Simulation summary

[r2SCAN] Sn₃Ag₄In₅ (space group Cm, no. 8): Sn–neighbour distance averaged over the 9 closest atoms = 3.220 angstrom
[PBEsol] Sr₄Ca₄SnGe₃ (space group Pm, no. 6): Sn–neighbour distance averaged over the 9 closest atoms = 3.351 angstrom, Ge–neighbour distance averaged over the 9 closest atoms = 3.296 angstrom